DFT results

crystal	system	theory	remark	result
beta-silicon nitride	(C_{N}–V_{N}) defect complex, net charge 0, on 3-fold N (N–Si distance 1.73 Å) and 3-fold N (N–Si distances 1.73 to 1.74 Å) sites	r²SCAN	such values missed their lab check	initial-state N 1s binding-energy shift from the perfect crystal (mean over 2 atoms 2.6 Å from the defect's centre, the lower in value of 2 sorts there) 0.03 eV; initial-state N 1s binding-energy shift from the perfect crystal (mean over 2 atoms 2.6 Å from the defect's centre, the higher in value of 2 sorts there) 0.33 eV; initial-state N 1s binding-energy shift from the perfect crystal (mean over 2 atoms 3.2 Å from the defect's centre) 0.20 eV; initial-state N 1s binding-energy shift from the perfect crystal (mean over 2 atoms 3.6 Å from the defect's centre, the lower in value of 2 sorts there) -0.18 eV; initial-state N 1s binding-energy shift from the perfect crystal (one atom 3.6 Å from the defect's centre, the higher in value of 2 sorts there) 0.27 eV; initial-state N 1s binding-energy shift from the perfect crystal (one atom 3.7 Å from the defect's centre) -0.05 eV
α-gallium(III) nitride	(Sn_{Ga}–N_{i}) defect complex, net charge 0 e	r²SCAN	such values missed their lab check	initial-state N 1s binding-energy shift from the perfect crystal (one atom 3.2 Å from the defect's centre) -0.32 eV; initial-state N 1s binding-energy shift from the perfect crystal (one atom 3.4 Å from the defect's centre) 0.11 eV; initial-state N 1s binding-energy shift from the perfect crystal (one atom 3.5 Å from the defect's centre) -0.32 eV; initial-state N 1s binding-energy shift from the perfect crystal (one atom 3.9 Å from the defect's centre) -0.26 eV; initial-state N 1s binding-energy shift from the perfect crystal (one atom 4.0 Å from the defect's centre) 0.01 eV; initial-state N 1s binding-energy shift from the perfect crystal (one atom 4.2 Å from the defect's centre) 0.20 eV